Calculated properties

## Ta4As5 [I4/m, no. 87]
GGA-PBEsol results
electronic density of states near the Fermi level (within about 0.2 eV): 0.513 states/eV per atom

## TiMo2Ge2 [P4/mbm]
TM results
electronic density of states near the Fermi level (within about 0.2 eV): 0.758 states/eV per atom

## CrVCaB6 [Imm2, no. 44], under biaxial strain of -1.6% in the (001) plane
r²SCAN results
electronic density of states near the Fermi level (within about 0.2 eV): 0.360 states/eV per atom
strain energy: 6.898 meV per atom
average in-plane stress (σ_xx + σ_yy)/2 (tensile > 0): -7.544 GPa

## Ta3Si5Ge [C2, no. 5]
r²SCAN results
electronic density of states near the Fermi level (within about 0.2 eV): 0.335 states/eV per atom
VRH shear modulus G: 150.3 GPa
VRH Young's modulus: 357.1 GPa
Poisson's ratio (Hill): 0.188
aggregate compressional wave velocity V_P: 6.413 km s⁻¹
polycrystalline transverse sound velocity: 3.977 km s⁻¹

## Ag2CoLa4 [C2/m, no. 12], at 2 GPa
vdW-DF3-opt2 results
electronic density of states near the Fermi level (within about 0.2 eV): 0.929 states/eV per atom

## Ga5NiSc [P4/mmm, no. 123]
HSE results
electronic density of states near the Fermi level (within about 0.2 eV): 0.331 states/eV per atom
VRH shear modulus G: 49.05 GPa
VRH Young's modulus: 125.6 GPa
elastic stiffness c11: 182.1 GPa
elastic stiffness c12: 38.51 GPa
elastic stiffness c13: 57.25 GPa

## Ni2VSi [P21/m, no. 11], at 5 GPa
r²SCAN results
electronic density of states near the Fermi level (within about 0.2 eV): 0.610 states/eV per atom

## Ga5N3PAs [R3m, no. 160]
rMS-RPBEl results
remark: doubtful
electronic density of states near the Fermi level (within about 0.2 eV): 0.041 states/eV per atom

## PbFe5 [P-3m1, no. 164], FM state
r²SCAN results
electronic density of states near the Fermi level (within about 0.2 eV): 0.507 states/eV per atom
spin polarisation in the vicinity of the Fermi level: -32.13 %
maximum local spin moment: 2.913 μ_B

## CrSi [P213], -4.5% uniaxial strain along [110], other dimensions held
LDA results
electronic density of states near the Fermi level (within about 0.2 eV): 1.009 states/eV per atom

## SnAlCa6O2 [Fm-3m, no. 225], under biaxial strain of +1.5% in the (001) plane
GGA-PBEsol results
electronic density of states near the Fermi level (within about 0.2 eV): 0.558 states/eV per atom
strain energy: 2.034 meV per atom
average in-plane stress (σ_xx + σ_yy)/2 (tensile > 0): 1.049 GPa

## Rh3CoCa2 [R-3m, no. 166]
r²SCAN results
electronic density of states near the Fermi level (within about 0.2 eV): 0.857 states/eV per atom
spin polarisation in the vicinity of the Fermi level: -48.12 %
maximum local spin moment: 2.012 μ_B

## RhCo [Pnma, no. 62], at the lattice parameters of CoNi
OFR2 results
electronic density of states near the Fermi level (within about 0.2 eV): 1.236 states/eV per atom
spin polarisation in the vicinity of the Fermi level: 11.13 %
maximum local spin moment: 1.360 μ_B

## CuPd5Cd2 [I4/mmm]
LDA results
electronic density of states near the Fermi level (within about 0.2 eV): 0.616 states/eV per atom

## Y4Sb3Bi [Cmmm]
GGA-PBEsol results
electronic density of states near the Fermi level (within about 0.2 eV): 0.141 states/eV per atom

## In5N2Sb3 [Imm2, no. 44]
AM05 results
electronic density of states near the Fermi level (within about 0.2 eV): 0.140 states/eV per atom